Simulation summary

Q: What does SOGGA give for NbPt<sub>3</sub> (Pm-3m)?
A: The density of states within about 0.2 eV of the Fermi level is 1.325 states/eV per atom and the mean Fermi velocity is 2.576 10⁵ m/s.